DFT results

According to HSE06, Al-site Mg paired with Al-site Mg in rhombohedral AlLaO₃ in R-3c (remark: a level of Mg_Al–Mg_Al may be missing) has a metastable charge-state transition level (2-/-) referenced to the VBM of 0.54 eV and a metastable charge-state transition level (2-/-) under the CBM of 4.92 eV.
According to r2SCAN, O-site F paired with O-site F in ZrSiO₄ in I4₁/amd has a metastable charge-state transition level (+/2+) referenced to the VBM of 4.50 eV.
According to r2SCAN, O-site F paired with Ge-site P in α-quartz GeO₂ (remark: F_O–P_Ge(0) has rearranged away from the named sites) has a metastable charge-state transition level (0/+) referenced to the VBM of 2.19 eV.
At the r2SCAN level, N on O's site next to a vacancy of O in α-quartz SiO2 in P3221 (remark: N_O–v_O(0) is lower with its parts further apart) shows a metastable charge-state transition level (-/0) referenced to the VBM of 2.88 eV.
According to r2SCAN, an oxygen divacancy in θ-Al₂O₃ in C2/m has a metastable charge-state transition level (+/2+) referenced to the VBM of 2.48 eV and a metastable charge-state transition level (0/+) referenced to the VBM of 2.64 eV.